DFT results

crystal  system  functional  remark  shortest F-Ga bond length between adsorbate and surface [Å]  shortest Mo-O bond length between adsorbate and surface [Å]  largest change in molybdenum-fluorine bond length on adsorption [Å]
MoF$_{6}$ precursor or reactant on an unpassivated β-Ga$_{2}$O$_{3}$(010) surface  0.73 intact molecules per nm²  r2SCAN+rVV10  partly dissociated, with a bond stretched by over 18%; the surface is metastable, as it has a lower form; at best metastable, as a reacted form is lower in r2SCAN+rVV10; a bond of the surface opens  1.83  1.73  0.344